Crystal	Space group	Case	Theory	Remark	Result
α-quartz SiO2	P3221	Mg on Si's site next to N on O's site, charge +1, C1 symmetry	RPBE at r²SCAN's lattice	-	bond length N-O (at the defect) 1.280 Å
ZnInGaO4	R3m	H on O's site, on the 3a site with 1 Ga + 3 Zn neighbours at a mean 1.98 Å, with the pure elements as reservoirs	rev-vdW-DF2 with HSE06 band edges	not checked against measurements	formation energy with Fermi level in mid gap 2.22 eV; most stable charge with Fermi level in mid gap 1 e
amorphous In-Ga-Zn oxide (In:Ga:Zn = 10:1:1)	-	In atom (bonded to 7 O at 2.16 to 2.42 Å), defect-free, quenched sample 2	r²SCAN with semicore states	such values missed their lab check, which had only other elements; a learned potential made the glass	quadrupole coupling C_Q of ¹¹⁵In -139 MHz
InGaZnO4 (R3m) with Nb on 11.1% of the Ga sites (1.4×10²¹ cm⁻³)	-	crystal with Ga and Zn in separate layers, periodic array of neutral dopants, at the undoped r2SCAN lattice, site symmetry m, no spin-orbit coupling	TASK on r²SCAN geometries	not checked against measurements; another form is close in energy, and other methods may prefer it	mean energy of the lowest majority-spin Nb d level in the conduction band (above the valence band edge) 2.99 eV; bottom of the lowest majority-spin Nb d level in the conduction band (above the valence band edge) 2.98 eV; top of the lowest majority-spin Nb d level in the conduction band (above the valence band edge) 3.00 eV; filling of the lowest majority-spin Nb d level in the conduction band 100 %; share on Nb of the lowest majority-spin Nb d level in the conduction band 77 %
an extra Ag atom in amorphous As2Se3	-	charge +1, mean over cells' lowest sites	r2SCAN	this method missed its lab check; a learned potential made the glass; the guest binds to a flaw of the glass in some cells	distance from Ag to its nearest atom 2.58 Å
wurtzite-type GaN with zinc substituted on 25% and niobium on 12.5% of the cation sites	-	zero stress, single Ga30Zn12Nb6N48 SQS, homogeneous polarization switching via the nonpolar h-BN-like phase	r²SCAN+rVV10	this method missed its lab check; real films switch at far lower fields	intrinsic coercive field from the path's steepest slope (forward) 25.1 MV/cm; intrinsic coercive field from the path's steepest slope (backward) 24.9 MV/cm
the aqueous cleavage of the Ge-Ge bond of GeH(GeH3)2-GeH3 (a cluster model of germanium) by water	-	3 further explicit waters, in pure water, direct path with no adduct	r²SCAN-D4/SMD//B3LYP-D4	this method missed its lab check	Gibbs energy of the reactant complex relative to the separated reactants (25 °C) 17.6 kJ/mol; Gibbs energy of the first intermediate relative to the separated reactants (with the bond broken and a new group on the center, 25 °C) 157.4 kJ/mol; Gibbs energy of the second intermediate relative to the separated reactants (with the bond broken and a new group on the center, 25 °C) 153.1 kJ/mol; Gibbs energy of the product complex relative to the separated reactants (25 °C) 44.4 kJ/mol
β-silicon nitride	P63/m	Si vacancy (VSi), spin state with total moment 2 μB for defect charge 0 and 1 μB for defect charge -1	HISS	such values missed their lab check	vertical emission energy if radiative (electron capture at charge 0) 3.89 eV; vertical photoionization energy (electron release from charge -1) 5.83 eV; vertical emission energy if radiative (hole capture at charge -1) 0.80 eV; vertical photoionization energy (hole release from charge 0) 2.74 eV
monoclinic hafnium oxide	-	interstitial C (C_i), C1 geometry, q = +4	PBEsol at r²SCAN's lattice	the structure may be metastable in r2SCAN	mean distance from C to 4 O neighbours (for the defect's C) 1.406 Å
[Hg(NH3)5]²⁺(aq) + NH3(aq) ⇌ [Hg(NH3)6]²⁺(aq)	-	-	ωB97M-V/SMD//B3LYP-D4 with no outer waters	this method missed its lab check; the method's mean absolute error on like measurements is 8.1 log units	log10 of the binding constant at 25 °C -2.3; standard Gibbs energy of reaction at 25 °C 13.0 kJ/mol
gas-phase reaction HfCpCl3 + cyclo[NHSiH2NHSiH2] → Hf(NHSiH2NHSiH2(cyclo[CHCHCHCHCH]))Cl3	-	second reactant: a molecular model of a silazane ring of two Si; surface modeled: silicon nitride	transition-state theory with Eckart tunneling on ωB97M-V//ωB97X-D3(BJ)	not checked against measurements; another of the model's groups binds in the highest saddle, which may lie too low; a structure keeps a stray imaginary mode	log10 of the reaction probability per collision (100 °C, high-pressure limit) -19.2; log10 of the reaction probability per collision (200 °C, high-pressure limit) -16.6; log10 of the reaction probability per collision (300 °C, high-pressure limit) -15.0; log10 of the reaction probability per collision (400 °C, high-pressure limit) -13.8
pair of neutral Mn and Kr atoms in vacuum	-	lowest state identified, spin-unrestricted SCF	scalar-relativistic r²SCAN	-	net number of unpaired spins (2 Å apart) 5; net number of unpaired spins (2.2 Å apart) 5; net number of unpaired spins (2.4 Å apart) 5; net number of unpaired spins (2.6 Å apart) 5; net number of unpaired spins (2.8 Å apart) 5; net number of unpaired spins (3 Å apart) 5
amorphous hydrogenated silicon with 10 at.% hydrogen content (simulated as H12Si108)	-	one HCl molecule, one simulation cell's bottleneck, ring of 11 Si atoms, centered 1.25 Å from the closest atom of the pristine glass, closest contact H···H = 1.99 Å	r²SCAN+rVV10	a learned potential made the glass; for the intact gas, which may also react with the glass	length of the hop over the barrier 6.2 Å; largest net move of an atom of the glass in the hop over the barrier 0.9 Å; barrier of that single hop from its shallower side (at coarser settings) 1.10 eV; barrier of that single hop from its deeper side (at coarser settings) 2.49 eV
CF4 on Si(100)-(2×1) bearing an OH–H pair on every dimer in the same-side (non-alternating) arrangement along the row	-	molecular adsorption, coverage 0.85 nm⁻²	r²SCAN+rVV10	-	net Bader charge on the adsorbate -0.03 e; vacuum level shift on adsorption 0.00 eV
4H-silicon carbide	-	complex formed by a Ge-on-Si substitution and a C vacancy (GeSi–VC), 4H polytype, charge -1, spin 1/2, on the hexagonal site of C and the hexagonal site of Si, about C1 symmetry, nucleus: C with 4 Si at 1.88 to 1.91 Å, 1.91 Å from the atom with the most spin	PBEsol on HSE06 geometries	-	isotropic ¹³C hyperfine coupling a 42.7 MHz; axial ¹³C hyperfine coupling b (A∥ = a + 2b) 4.39 MHz; net spin on the atom (in its Voronoi cell) 0.057 electrons
NH2/H-terminated AlN(10-10), with one NH2 per surface Al and one H per surface N	-	reaction N-H* + HfCl4 → N-HfCl3* + HCl (first ligand exchange), cell cross-section 0.93 nm² parallel to the surface	ωB97M-V//r²SCAN+rVV10	not checked against measurements; other bonds change too	reaction energy (from the separated reactants to the separated products) -0.61 eV; reaction energy (from the separated reactants to the adsorbed products, before desorption) -1.75 eV; desorption energy of the gaseous product 1.14 eV
gas-phase reaction InH2Ph → InH2 + Ph	-	-	ωB97M(2)//PBE0-D3(BJ)	not checked against measurements	bond dissociation enthalpy at 298 K 320.9 kJ/mol
the gas-phase reaction Ru(MeCp)(dmpd) + H2 → Ru(dmpd)H + MeCpH	-	dmpd: 2,4-dimethylpentadienyl	transition-state theory on ωB97M-V//PBE0-D3(BJ)	not checked against measurements; the saddle lies below the separated products; oxidative addition wasn't searched	log10 of the rate per molecule in s⁻¹ under 100 Pa of the co-reactant (200 °C) -21.9; log10 of the rate per molecule in s⁻¹ under 100 Pa of the co-reactant (300 °C) -16.3; log10 of the rate per molecule in s⁻¹ under 100 Pa of the co-reactant (400 °C) -12.3
amorphous In-Ga oxide (In:Ga = 1:2)	-	Ga atom (neighbours O at 1.81, 1.83 and 1.88 Å; H at 1.66 Å; nearest metal Ga at 3.04 Å; 1.66 Å from the defect) at an O vacancy holding one H (charge +1; as H on metal; the missing O was bonded to 2 In and 1 Ga; nearest metals Ga at 1.9 Å, In at 2.2 Å, In at 2.4 Å, Ga at 3.0 Å and Ga at 3.4 Å)	r²SCAN ΔSCF	not checked against measurements; a learned potential made the glass; without the cell's charged background, about 0.2 eV higher per unit of positive charge	core-level Ga 2p binding-energy shift (relative to its element's mean in the defect-free film) 0.39 eV
amorphous indium gallium zinc oxide with an atomic ratio of In:Ga:Zn = 5:1:6	-	36 Zn atoms, quenched, defect-free, sample ID 4	r²SCAN with semicore states	such values missed their lab check; a learned potential made the glass	mean size of the quadrupole coupling C_Q of ⁶⁷Zn (over all) 20.7 MHz; mean size of the quadrupole coupling C_Q of ⁶⁷Zn (over the 28 bonded to 4 O) 21.1 MHz; mean size of the quadrupole coupling C_Q of ⁶⁷Zn (over the 8 bonded to 5 O) 19.3 MHz
gas-phase dissociation Cu(OMe)2 → Cu(OMe) + OCH3	-	-	B2GP-PLYP-D3(BJ)//ωB97X-D3(BJ)	not checked against measurements; the double hybrid and the other functionals disagree	bond dissociation energy at 0 K 1.83 eV
C vacancy near the interface of SiO2 on 4H-SiC(11-20)	-	2.2 Å into the 4H-SiC from interface 2, at a site bonded to 4 Si, Fermi level at the VBM of 4H-SiC, against graphite	HISS	one site in one model; the defect moves or rebonds away from this site; not checked against measurements	formation energy (charge +2) -0.18 eV; formation energy (charge +1) 0.08 eV; formation energy (charge 0) 2.14 eV
Pt_Te in free-standing monolayer 2H-MoTe2	-	-	HSE06	a hybrid suits the metal reservoir poorly; a lower bound, as the guest's own compounds aren't counted; not checked against measurements	formation energy when neutral (Mo-rich, with Pt from fcc Pt) 1.70 eV; formation energy when neutral (Te-rich, with Pt from fcc Pt) 2.20 eV
the aqueous reaction HF + Si(OH)2(CH2Cl)(OSiH3) → SiH3(OH) + SiF(OH)2(CH2Cl)	-	undissociated molecules at 1 mol/L in pure water, no explicit solvent	DLPNO-CCSD(T)/CBS//B3LYP-D4 plus ωB97M-V/SMD solvation	checked against only a few measurements; the continuum hydrates HF too weakly	Gibbs energy of reaction at 25 °C -24.9 kJ/mol
(11-20) facet of α-AlF3	-	reaction Al(CH3)2* + F* + Al(CH3)3(g) → Al(CH3)3* + AlF(CH3)2(g) at a top Al atom (originally bonded to 5 F), simulation cell with a 1.39 nm² cross-section parallel to the surface	ωB97M-V//r²SCAN+rVV10	not checked against measurements; a state may be metastable; includes a rearrangement of the surface	reaction energy of the ligand's uptake 0.48 eV
solid C10H30O3Si7 (SMILES C[Si]12O[Si]3(C)[Si](C)(C)[Si](C)(O1)[Si](C)(C)[Si](C)(O2)[Si]3(C)C)	-	molecular crystal, space group C2/m, Z = 2 in the primitive cell	r²SCAN+rVV10//rev-vdW-DF2	the same calculation in rev-vdW-DF2 missed its lab check on differences between like compounds	static sublimation energy (no vibrations) 114.4 kJ/mol; sublimation enthalpy at 298 K (estimated as the static energy minus 2RT) 109.5 kJ/mol
gaseous IrCp(C2Me2)	-	name: (2-butyne)(cyclopentadienyl)iridium	ωB97X-D3(BJ)	-	Hirshfeld charge on the Ir atom 0.07 e; Hirshfeld charge on the cyclopentadienyl ligand 0.00 e; Hirshfeld charge on the 2-butyne ligand -0.07 e
hydrogen interstitial defect in amorphous In-Ga-Zn oxide of metal composition In:Ga:Zn = 2:2:1	-	structure 1, 168 atoms per cell	DD-PBE0 + transition-state theory with r²SCAN prefactors	a learned potential made the glass; the activation energy is too high, to judge by measurements	activation energy of the defect's diffusivity (charge +1, 100 to 400 °C) 1.29 eV; log10 of the diffusivity's Arrhenius prefactor in cm²/s (charge +1, 100 to 400 °C) -0.8
rutile GeO2	P42/mnm	Sb on Ge's site	DD-RSH-CAM + a hydrogenic model with r²SCAN's band mass	the host's gap may be too wide; this method missed its lab check	transition level above valence band (+1/0) 5.21 eV; transition level below conduction band (+1/0) 0.02 eV
abstraction Ga(C2H5)3(g) + H(g) → Ga(CH3CH)(C2H5)2(g) + H2(g)	-	-	ωB97M-V//ωB97X-D3(BJ)	-	Eckart tunneling factor at the highest transition state (100 °C) 3.4; Eckart tunneling factor at the highest transition state (200 °C) 2.1; Eckart tunneling factor at the highest transition state (300 °C) 1.7; Eckart tunneling factor at the highest transition state (400 °C) 1.5
amorphous indium gallium zinc oxide with an atomic ratio of In:Ga:Zn = 1:3:6	-	Zn atom (neighbours O at 1.94, 2.00 and 2.03 Å; H at 1.67 Å; nearest metal Zn at 2.75 Å; 1.67 Å from the defect) at an O vacancy holding one H (charge +1; as H on metal; the missing O was bonded to 1 Ga and 3 Zn; nearest metals Zn at 1.8 Å, Zn at 1.9 Å, Zn at 2.3 Å, Ga at 2.8 Å and Zn at 3.3 Å)	HSE06 ΔSCF on r²SCAN geometries	not checked against measurements; a learned potential made the glass; without the cell's charged background, about 0.2 eV higher per unit of positive charge	core-level Zn 2p binding-energy shift (relative to its element's mean in the defect-free film) 0.50 eV
bare TiN(100) slab	-	reaction Ru(tmm)(CO)3 → C7H5O3Ru* + H* (by C-H scission, with the H going to the surface's N; Ru(tmm)(CO)3 = tricarbonyl(trimethylenemethane)ruthenium), cell footprint 1.16 nm², gas pressure set to 10 Pa	transition-state theory on rev-vdW-DF2//r²SCAN+rVV10	this method missed its lab check on sticking probabilities; the product can fall back, so it assumes a further step that takes 1 s; with estimated vibrations	log10 of the net rate per site in s⁻¹, ignoring competing reactions (150 °C) -20.8; log10 of the net rate per site in s⁻¹, ignoring competing reactions (250 °C) -19.8; log10 of the net rate per site in s⁻¹, ignoring competing reactions (350 °C) -19.1; log10 of the net rate per site in s⁻¹, ignoring competing reactions (450 °C) -18.6